First-principles data

tetragonal Be12Nb [I4/mmm, tetragonal], neutral vacancy on the Nb sublattice, supercell size: 52 atoms by PBEsol -> mean density of states in a window of roughly ±0.4 eV centred on E_F 0.192 states/eV per atom
Pt5In [P-62m], Ag substituting for Pt (next to 2 In and 10 Pt), 1 in 30 by PBEsol -> mean density of states in a window of roughly ±0.4 eV centred on E_F 0.950 states/eV per atom
trigonal nickel monoaluminide (NiAl) [P3m1, trigonal] by rSCAN -> mean density of states in a window of roughly ±0.4 eV centred on E_F 0.623 states/eV per atom
tetragonal CoNi4Pt5 [P4/mmm, tetragonal] by HSE06 -> mean density of states in a window of roughly ±0.4 eV centred on E_F 0.362 states/eV per atom, spin polarization around the Fermi energy -39.76 %, maximum atom-resolved spin moment 2.455 μB